Calculated properties

1. CdI2-type NiO₂, Br on the O site (Br_O), 5.56% Br: r2SCAN+D3(BJ) lattice constant a 2.802 Å, lattice constant c 4.944 Å, mean distance from the doped site to its 3 nearest neighbours 2.391 Å, change in volume per atom 15.36 %
2. MoPt₂ (Cmcm): r2SCAN lattice constant a 8.325 Å, lattice constant b 4.830 Å, lattice constant c 4.524 Å